Calculated properties

[DFT-LDA] cubic zinc-blende Ga0.75Sc0.25N with 33.3% of the cations substituted by Al, stress-free, Ga20Al16Sc12N48 SQS supercell, one configuration: lattice constant a = 4.505 Å
[optB86b-vdW on r2SCAN geometries] pentatitanium trisilicide in P63/mcm, tantalum impurity atoms dissolved, chemical potentials bounded by the elemental phases or spontaneous vacancy formation, competing compounds not considered (remark: the same calculation in r2SCAN missed its lab check): equilibrium activation energy of diffusion by Ti vacancies, from its most stable site (Ti-rich) = 5.85 eV, equilibrium activation energy of diffusion by Ti vacancies, from its most stable site (Si-rich) = 4.61 eV
[transition-state theory on ωB97M-V//r2SCAN+rVV10] amorphous SiO2 film surface with an areal OH density of 4.1/nm², reaction Ru(dmbd)(CO)3 → Ru(dmbd)(CO)2* + CO (Ru(dmbd)(CO)3 = tricarbonyl(2,3-dimethylbutadiene)ruthenium) at a full inhibitor layer of butylphosphonic acid (bound by BuPO3H2 + OH* → PC4H10O3* + H2O; 3.4 per nm²), supercell area 1.45 nm², p_gas = 10 Pa (remark: not checked against measurements; from a constrained structure, not a true saddle; one patch of a glass that a learned potential made; the final products' energy is unknown; the slab has a lower form; with estimated vibrations): log10 of the net rate per site in s⁻¹, ignoring competing reactions (150 °C) = -52.6, log10 of the net rate per site in s⁻¹, ignoring competing reactions (250 °C) = -42.8, log10 of the net rate per site in s⁻¹, ignoring competing reactions (350 °C) = -36.0
[transition-state theory on rev-vdW-DF2//r2SCAN+rVV10] bare ruthenium(0001), reaction [C5H7O2]* + Ru(chd)(CO)3 → [C5H7O2]Ru(chd)(CO)2* + CO (Ru(chd)(CO)3 = tricarbonyl(1,3-cyclohexadiene)ruthenium) at a full inhibitor layer of acetylacetone (enol) (bound by Hacac → C5H7O2* + ½ H2; 2.5 per nm²), supercell area 1.57 nm², p_gas = 10 Pa (remark: not checked against measurements; an unconfirmed saddle; with estimated vibrations): log10 of the rate constant of the reaction from the adsorbed state in s⁻¹ (250 °C) = -7.0
[RPBE on rescaled rev-vdW-DF2 geometries] one Sb atom filling a single Nb vacancy 4.1 Å beneath the Si-terminated (10-12) facet of NbSi2 (remark: the same calculation in rev-vdW-DF2 missed its lab check on pure metals; metastable, as a structure with a displaced host atom lies lower): substitution energy (Sb taken from gaseous SbH3 minus 3/2 H2, Nb returned to solid Nb) = 3.98 eV
[r2SCAN meta-GGA] an interstitial H2 molecule in amorphous In-Ga-Zn oxide (In:Ga:Zn = 10:1:1), mean over sites beside voids, Fermi level at the conduction band minimum, against H2 gas (remark: a learned potential made the glass; not checked against measurements): formation energy (charge 0, where H2 stays whole) = 0.16 eV
[rev-vdW-DF2 on r2SCAN+rVV10 geometries] one B atom on free-standing monolayer h-BN with a divacancy (remark: r2SCAN+rVV10 missed the one such barrier measured; changing places with one of the sheet's atoms may be far easier; partly strain, at r2SCAN+rVV10's lattice constant): energy relative to the free atom (at the transition state for passing through) = -9.81 eV, energy relative to an adatom on the pristine sheet (at the transition state for passing through) = -9.15 eV
[r2SCAN meta-GGA] low-density amorphous InGaZnO4 (5.24 g/cm³), O atom (bonded to 1 Ga and 2 Zn at 1.83 to 1.96 Å), non-defective cell, melt-quench realization 8 (remark: such values missed their lab check; a learned potential made the glass): quadrupole coupling C_Q of ¹⁷O = 4.75 MHz, field-gradient asymmetry η = 0.52
[RPBE on rescaled PBEsol geometries] ruthenium aluminide in Pm-3m, [1-10] step on the (110) surface, unreconstructed single-layer step, vicinal (4 4 -1) surface, terrace width 11.9 Å, second most stable edge termination in PBEsol at mid-range chemical potentials, lowest-coordinated atom Ru (CN 7), deficit of 0.5 Al atoms per period relative to bulk and terraces (remark: rough, as it depends on the slab's thickness; such dipoles came out smaller than the few measured ones): step dipole moment per period (positive if it lowers the work function) = -0.003 D
[r2SCAN with HSE06 band edges + a polaron self-interaction correction] magnesia, Gd_Mg center, at the chemical-potential limit giving the lowest formation energy, Δμ(Gd) = -0.45 eV, Δμ(Mg) = 0 eV (elemental references) (remark: the guest's 4f shell is frozen; not checked against measurements): formation energy with Fermi level at valence band top (charge 0) = 3.59 eV
[ωB97M-V//r2SCAN+rVV10] fluorine-terminated m-HfO2(-111) with a F surface density of 18.3 nm⁻², reaction Hf* + 4 F* + 3 Si(CH3)3(OCH3)(g) → Hf vacancy + HfF(OCH3)3(g) + 3 SiF(CH3)3(g) at a top Hf atom (originally bonded to already come out onto the surface, 6.3 Å from its site, and has 6 F), reconstructed surface, 1.31 nm² cell (remark: r2SCAN+rVV10 missed its lab check on which materials etch; the surface has many rebuilt forms, and lower ones may exist; the surface is metastable, as it has a lower form): overall reaction energy per atom removed = 2.63 eV
[ωB97X-D3(BJ)] gaseous SnMe(OH)2⁻, singlet, anion of: dihydroxo(methyl)tin: Sn-C distance = 2.212 Å, shortest Sn-O distance (center to ligand) = 2.068 Å, longest Sn-O distance (center to ligand) = 2.079 Å, smallest C-Sn-O angle = 90 degrees, largest C-Sn-O angle = 95 degrees, O-Sn-O angle = 95 degrees
[DFT (PBEsol)] t-HfO2:Ba (P42/nmc) with 3.12% Ba on the cation sublattice and 1.56% charge-compensating V_O on the O sublattice, Hf31BaO63 SQS supercell, one configuration, matched to the polar phase's (111) plane at -2% biaxial strain, own lowest-energy orientation (remark: the same calculation in r2SCAN+rVV10 missed its lab check; the tetragonal cell is distorted, and is tetragonal only on average): mean static permittivity (at fixed strain) = 28.2, static permittivity normal to the film (at fixed strain, with its fourfold axis at about 55° to the film's normal) = 29.4, lowest principal static permittivity (at fixed strain) = 21.3, middle principal static permittivity (at fixed strain) = 29.4, highest principal static permittivity (at fixed strain) = 34.0
[DD-RSH-CAM] 2H-molybdenum ditelluride, S_Te center: only stable charge = 0.00 e
[r2SCAN meta-GGA] interstitial hydrogen in amorphous indium gallium zinc oxide (In:Ga:Zn = 2:3:1), charge state -1, OH group bound to Ga (1.93 Å) and In (2.14 Å) through O, H···O distance to the next O 1.74 Å (remark: a learned potential made the glass; this method's wavenumbers just missed their lab check): harmonic O-H stretch wavenumber = 3410 cm-1, O-H bond length = 0.977 Å, Bader charge of H = 0.61 e
[r2SCAN+rVV10//rev-vdW-DF2] cyclo[C(CHCH2)CHCHCHCH]* + O* → cyclo[C(CHCH)CHCHCHCH]* + OH* on Ir(211) (remark: not checked against measurements): reaction energy (each species adsorbed separately) = 0.30 eV
[HSE06 ΔSCF] SiO2 on Si(001) under 1.5% biaxial compression, O atom (bonded to 2 Si at 1.63 to 1.64 Å with an angle of 141°; 0.4 Å into the Si from the interface) in a stack (remark: atoms' shifts narrowly missed their lab check; one small model of the interface; includes this model's interface dipole): core-level O 1s binding-energy shift (relative to the mean line inside the amorphous SiO2) = -1.47 eV
[ωB97M-V//ωB97X-D3(BJ)] the gas-phase dissociative electron attachment e⁻ + Mo(NtBu)2H → Mo(NtBu)H + NtBu⁻ (remark: not checked against measurements; the double hybrid and the other functionals disagree): thermochemical threshold energy at 0 K = 4.39 eV
[a collision-limit estimate on ωB97M-V//PBE0-D3(BJ)] gas-phase reaction TeH → Te + H (remark: not checked against measurements; spin-orbit coupling is treated only roughly): log10 of an upper bound on the high-pressure rate constant in s⁻¹ (200 °C) = -15.1, log10 of an upper bound on the high-pressure rate constant in s⁻¹ (300 °C) = -9.8, log10 of an upper bound on the high-pressure rate constant in s⁻¹ (400 °C) = -6.1
[HSE06 on r2SCAN+rVV10 geometries] polar orthorhombic (Pca21) ZrO2 with Ba on 3.12% of the cation sites and compensating vacancies on 1.56% of the O sites, (001) film at +3% biaxial strain, one quasi-random Zr31BaO63 cell, uniform polarization reversal with oxygen crossing the cation planes, through Pbcm (remark: not checked against measurements): switching barrier = 188.4 meV per formula unit
[HSE06 hybrid DFT] cubic BAs in F-43m, vacancy of As next to a vacancy of B, in its lowest form at each charge (remark: not checked against measurements): change in formation energy at a hydrostatic volume change of -1.5% (charge +1, Fermi level at the valence band top) = 11 meV, change in formation energy at a hydrostatic volume change of +1.5% (charge +1, Fermi level at the valence band top) = -29 meV, change in formation energy at +2% biaxial strain in the (001) plane in the most favourable orientation (charge +1, Fermi level at the valence band top) = 52 meV, change in formation energy at +1% strain under uniaxial stress along [110] in the most favourable orientation (charge +1, Fermi level at the valence band top) = 15 meV
[rev-vdW-DF2] Rh(CH3)Cl2 adsorbed on Rh(111) (remark: this method missed its lab check): formation energy (against Rh(s), CH4(g), HCl(g) and H2(g)) = -0.74 eV
[LDA on r2SCAN+rVV10 geometries] freestanding (001)-oriented monoclinic HfO2 (P21/c) thin film with a thickness of 6 cation layers, HF adsorbed on both faces, 2 per 26 Å² on each (remark: not checked against measurements; sensitive to the arrangement of H): magnitude of the difference between its faces' vacuum levels = 0.55 eV
[non-spin-polarized r2SCAN+rVV10//rev-vdW-DF2] AlHI* → AlI* + H* on CoAl(110) (remark: the same calculation in rev-vdW-DF2 missed its lab check; these minima needn't be the lowest): forward barrier from the local minimum just before the transition state = 0.022 eV, reverse barrier from the local minimum just after the transition state = 0.156 eV